MnIr2 in Cmmm (+3.6% uniaxial strain along [010], other dimensions held) was studied in r2SCAN, where its lowest zone-centre optic mode frequency (negative when imaginary) equals 92.46 cm^-1.
Within PBEsol, MoTaCN in P31m is found to have a lowest zone-centre optic mode frequency (negative when imaginary) of 130.8 cm^-1, a phonon-induced electrical resistivity parallel to the basal plane at 300 K of 28.34 μΩ-cm, a phonon resistivity ρ_ph parallel to c at T = 300 K of 49.88 μΩ-cm, an electron-phonon mass enhancement parameter λ of 0.200 and a conduction-electron mean free path at 300 K of 10.48 nm.
Within PET-MAD-S 1.6 (machine-learned potential), dinickel boride in I4/mcm (at 1.5 GPa) is found to have a lowest zone-centre optic mode frequency (negative when imaginary) of 131.2 cm^-1.
Hg3Zn4Se7 in R3 was studied in PET-OMat-S (machine-learned potential), where its lowest zone-centre optic mode frequency (negative when imaginary) equals 30.01 cm^-1.
Within HSE06+D3(BJ), CdHg3O4 in Pm (+2% biaxial strain in the (010) plane) is found to have a lowest zone-centre optic mode frequency (negative when imaginary) of 40.70 cm^-1.
K2HfTeO6 in Fm-3m (+2.4% uniaxial strain along [001]) was studied in r²SCAN+D3(BJ), where its lowest zone-centre optic mode frequency (negative when imaginary) equals 126.5 cm^-1, its mean electronic dielectric constant ε_∞ equals 3.866, its directionally averaged long-wavelength refractive index equals 1.966 and its birefringence Δn (n_e − n_o) equals 0.009.
TiNiCuAl in F-43m (at 8 GPa) was studied in vdW-DF-cx, where its lowest zone-centre optic mode frequency (negative when imaginary) equals 125.6 cm^-1.
Sc2SbAsO6 in R3m (+0.8% biaxial strain in the (10-10) plane) was studied in PET-OMat-S+D3(BJ) (machine-learned potential), where its lowest zone-centre optic mode frequency (negative when imaginary) equals 52.33 cm^-1.
TaCo2B2 in I4/mmm was studied in HSE06, where its lowest zone-centre optic mode frequency (negative when imaginary) equals 150.2 cm^-1.
InAl3As3Bi in P3m1 was studied in r2SCAN, where its lowest zone-centre optic mode frequency (negative when imaginary) equals 35.76 cm^-1, its κ_l,avg (300 K) equals 17.69 W/mK, its lattice thermal conductivity perpendicular to the c axis at 300 K equals 21.59 W/mK, its κ_ph ∥ c at 300 K equals 9.888 W/mK and its average κ_L at 300 K (isotopically pure) equals 17.70 W/mK.
Within GFN1-xTB (tight binding), Ti2S in P6_3/mmc is found to have a lowest zone-centre optic mode frequency (negative when imaginary) of 116.5 cm^-1.
Pd2AgZn in Fm-3m (at 4 GPa) was studied in HSE06, where its lowest zone-centre optic mode frequency (negative when imaginary) equals 149.6 cm^-1.